DFT results

| compound | space group | case | method | remark | result |
|---|---|---|---|---|---|
| tetragonal AgAu6 | P4/mmm | Ni(Ag), site fraction 1/4 | DFT-LDA | - | density of states within about 0.4 eV of the Fermi level 0.318 states/eV per atom |
| tetragonal GaCoZr4 | P4/mcc | neutral Zr(Ga), 24 atoms per supercell | HSE06 hybrid DFT | - | density of states within about 0.4 eV of the Fermi level 0.904 states/eV per atom |
| hexagonal Mn3Nb2Ge | P6_3/mmc | Bi(Ge), doped with 25% bismuth | DFT (PBEsol) | - | density of states within about 0.4 eV of the Fermi level 1.067 states/eV per atom; spin polarisation near the Fermi level 44.79 %; net spin moment of the cell 11.95 μB; largest spin moment on one atom 1.209 μB |
| tetragonal Zn4LaMg8 | I4/mmm | Al(Zn) (site 1 of 2), site fraction 1/16 | DFT-LDA | doubtful | density of states within about 0.4 eV of the Fermi level 0.304 states/eV per atom |
| hexagonal SnAl5Sr5 | P-6m2 | - | HSE12s | doubtful | density of states within about 0.4 eV of the Fermi level 0.326 states/eV per atom |
| tetragonal SnGaAg2Sr | I4mm | In(Ag), site fraction 1/10 | r2SCAN+rVV10 | - | density of states within about 0.4 eV of the Fermi level 0.381 states/eV per atom |
| rhombohedral FeCuSb | R-3m | Li(Cu) (6-fold site), site fraction 1/8 | HSE06 hybrid DFT | - | density of states within about 0.4 eV of the Fermi level 0.335 states/eV per atom; spin polarisation near the Fermi level -12.42 %; net spin moment of the cell 21.18 μB; largest spin moment on one atom 2.899 μB |
| monoclinic Ti2CPb | C2/m | - | HSE06 hybrid DFT | - | density of states within about 0.4 eV of the Fermi level 0.468 states/eV per atom; shear modulus (Hill average) 56.25 GPa; Young's modulus (Hill average) 147.1 GPa; Poisson's ratio (Hill average) 0.308; longitudinal speed of sound in a polycrystal 4.901 km/s; transverse speed of sound in a polycrystal 2.584 km/s |
| cubic Co4RhTa | F-43m | - | DFT (PBEsol) | - | density of states within about 0.4 eV of the Fermi level 1.364 states/eV per atom; spin polarisation near the Fermi level -51.46 %; largest spin moment on one atom 1.298 μB |
| hexagonal Al7Cu2Ag5 | P-6m2 | Si(Al) (site 1 of 4), doped with 14.3% silicon | SCAN | doubtful: the cells may differ in a second way, such as a distortion that only some of them made, so their differences needn't come from the stated change | density of states within about 0.4 eV of the Fermi level 0.240 states/eV per atom |
| rhombohedral Zr4C3P | R-3m | neutral Vac(Zr) (3-fold site), 32 atoms per supercell | r2SCAN+SOC | - | density of states within about 0.4 eV of the Fermi level 0.244 states/eV per atom |
| orthorhombic Pd2LaSb2 | Cmme | Ca(La), site fraction 1/6 | rev-vdW-DF2 | - | density of states within about 0.4 eV of the Fermi level 0.401 states/eV per atom |
| AlZr3C2 MAX phase | P6_3/mmc | In(Al), site fraction 1/6 | r2SCAN+D3(BJ)+SOC | - | density of states within about 0.4 eV of the Fermi level 0.267 states/eV per atom |
| Ti2TaNbC4 | P4mm | Hf substituting for Ti (site 1 of 2), 1 in 8 | r2SCAN-L | - | density of states within about 0.4 eV of the Fermi level 0.283 states/eV per atom |
| WSi | P4/nmm | Ge substituting for Si, 1 in 16 | HSE06 hybrid DFT | - | density of states within about 0.4 eV of the Fermi level 0.215 states/eV per atom |
| orthorhombic ordered Sn0.375Ge0.625 | Pmm2 | - | HISS | - | density of states within about 0.4 eV of the Fermi level 0.023 states/eV per atom |
| Hf3Zr3In | P63/m | neutral Hf-on-In antisite, 28-atom cell | r2SCAN meta-GGA | - | density of states within about 0.4 eV of the Fermi level 0.915 states/eV per atom |
| RhPdNi2Ge2 | P4mm | neutral Ge vacancy (next to 4 Ni, 1 Pd and 4 Rh), 24-atom cell | DFT (PBEsol) | - | density of states within about 0.4 eV of the Fermi level 0.771 states/eV per atom |
| tetragonal CuPt4Ca2Ge3 | P-4m2 | neutral Vac(Pt) (site 2 of 3), 30 atoms per supercell | DFT (PBEsol) | - | density of states within about 0.4 eV of the Fermi level 0.439 states/eV per atom |
| AgCu3Al3 | R3m | Sn substituting for Al (next to 3 Ag and 9 Al), 8.33% Sn | DFT-LDA | - | density of states within about 0.4 eV of the Fermi level 0.299 states/eV per atom |
| hexagonal CuNi6Ge | P-6m2 | - | DFT (PBEsol) | - | density of states within about 0.4 eV of the Fermi level 1.268 states/eV per atom; spin polarisation near the Fermi level -28.18 %; largest spin moment on one atom 0.293 μB |
| Ca2Zn6Si3 | P31m | neutral Ca vacancy, 33-atom cell | HSE06 hybrid DFT | - | density of states within about 0.4 eV of the Fermi level 0.190 states/eV per atom |
| monoclinic Al2CuPt2Ti | P2/m | - | r2SCAN+SOC | - | density of states within about 0.4 eV of the Fermi level 0.421 states/eV per atom |
| orthorhombic Pt2PdSrO6 | Cmmm | Ni(Pd), site fraction 1/4 | DFT (PBEsol) | - | density of states within about 0.4 eV of the Fermi level 0.231 states/eV per atom |
| monoclinic ordered PtS0.25Se1.25Te0.5 | Pm | neutral S(Pt) (next to 4 Se and 2 Te), 24 atoms per supercell | r2SCAN+D3(BJ) | - | density of states within about 0.4 eV of the Fermi level 0.231 states/eV per atom |
| La3Y2ScTe6 | C2/m | - | DFT (PBEsol) | - | density of states within about 0.4 eV of the Fermi level 0.659 states/eV per atom |
| tetragonal ordered Hf1.5Ti1.5Ni2Zn | I4/mmm | - | GAM | - | density of states within about 0.4 eV of the Fermi level 1.192 states/eV per atom |
| rhombohedral Sc2N | R-3m | neutral Vac(N) (site 1 of 2), 24 atoms per supercell | DFT (PBEsol) | - | density of states within about 0.4 eV of the Fermi level 0.929 states/eV per atom |
| tetragonal Al4AuPt | P4/mmm | neutral Vac(Al), 24 atoms per supercell | AM05 | - | density of states within about 0.4 eV of the Fermi level 0.341 states/eV per atom |
| Zr5TiPt4Ni2 | Pm | - | HSE06 hybrid DFT | - | density of states within about 0.4 eV of the Fermi level 0.558 states/eV per atom |
| orthorhombic Cu4Au | Immm | neutral Vac(Cu) (next to 1 Au and 11 Cu), 35 atoms per supercell | HISS | - | density of states within about 0.4 eV of the Fermi level 0.216 states/eV per atom |
| rhombohedral Zn2Pd4Pt2TaSc7 | R3m | distant dopant pair | HSE06 hybrid DFT | - | density of states within about 0.4 eV of the Fermi level 0.521 states/eV per atom |